When a Si dangling bond (backed by two Si and one Ge, a centre of the Pb family) near the interface of SiO2 on pseudomorphic Si0.75Ge0.25(001) with the in-plane lattice constant of Si (0.9 Å into the Si0.75Ge0.25 from interface 1, total charge 0, reaction: Si-H + NH3 → Si-NH2 + H2) is calculated with r2SCAN+rVV10 (remark: one path at one site in one model; not checked against measurements), the relative energy of the initial configuration (zero: neutral passivated defect alone + gaseous NH3) is -0.31 eV, the E_TS − [E(neutral passivated site) + E(NH3, gas)] is 1.11 eV and the final-state energy relative to the isolated neutral passivated site and gas-phase NH3 is -0.16 eV.

We ran harmonic transition-state theory on rev-vdW-DF2 on the dissociation of adsorbed SiH3N(CH3)2 into adsorbed N(CH3)2 and SiH3 on Si-terminated TaSi2(10-12) with 7.9 preadsorbed Cl atoms per nm² (surface cell area 1.53 nm²) (remark: this method missed its lab check on clean surfaces' barriers; the layer has a lower arrangement that the search missed; the surface itself rearranges; the layer rearranges into a higher form than its reference, and a lower one may exist; may include a further rebuilding of the surface; any barrier to entering the layer is left out; may be too fast, as any rise to the separated fragments isn't counted) and found that its log10 of the reactive sticking coefficient at 300 °C, neglecting site blocking by the layer is -6.3.

When a slab model of the antipolar orthorhombic Pbca Hf0.5Zr0.5O2 (211) surface (free-standing, 5 cation layers) (indexed with a = 10.0 Å, b = 5.2 Å, c = 5.1 Å, alternating Hf/Zr layers, coverage of 3 HF per 90 Å² surface cell on each side) is calculated with r2SCAN+rVV10 (remark: not checked against measurements; sensitive to the arrangement of H), the mean bond length of F bound to 1 cation (at the face with the higher vacuum level) is 1.99 Å, the mean Bader charge of F bound to 1 cation (at the face with the higher vacuum level) is -0.74 e, the mean cation–O bond length for 3-coordinate O on the higher-vacuum-level side is 2.14 Å, the avg. O Bader charge (bound to 3 cations, higher-E_vac face) is -1.32 e, the mean cation–O bond length for 4-coordinate O on the higher-vacuum-level side is 2.17 Å and the avg. O Bader charge (bound to 4 cations, higher-E_vac face) is -1.34 e.

We ran r²SCAN on an O atom (bonded to 4 Zn; 3.90 Å from the defect) at an O vacancy holding one H (charge +1; as H on metal; the missing O was bonded to 1 In and 3 Zn; nearest metals In at 1.8 Å, Zn at 2.1 Å, Zn at 2.2 Å, Zn at 2.2 Å and In at 3.3 Å) in a-In-Zn-O (cation ratio In:Zn = 1:3) (remark: such values missed their lab check; a learned potential made the glass) and found that its ¹⁷O QCC (C_Q) is 3.44 MHz and its EFG asymmetry parameter η is 0.24.